Calculated properties

gaseous ZnCl2(NHMe2) (name: dichloro(dimethylamine)zinc) was studied in G0W0@ωB97X-D3(BJ)//ωB97X-D3(BJ) (remark: not checked against measurements), where its binding energy of occupied level 14, counted from the highest, with levels of like energy grouped equals 18.5 eV, its binding energy of occupied level 15, counted from the highest, with levels of like energy grouped equals 22.5 eV, its binding energy of occupied level 16, counted from the highest, with levels of like energy grouped equals 23.6 eV, its binding energy of occupied level 17, counted from the highest, with levels of like energy grouped equals 23.8 eV, its binding energy of occupied level 18, counted from the highest, with levels of like energy grouped equals 24.3 eV and its binding energy of occupied level 19, counted from the highest, with levels of like energy grouped equals 30.0 eV.
Within G0W0@ωB97X-D3(BJ)//ωB97X-D3(BJ), gaseous AlMe3(OMe2) (name: (dimethyl ether)trimethylaluminium) (remark: not checked against measurements) is found to have a binding energy of occupied level 14, counted from the highest, with levels of like energy grouped of 24.7 eV and a binding energy of occupied level 15, counted from the highest, with levels of like energy grouped of 33.6 eV.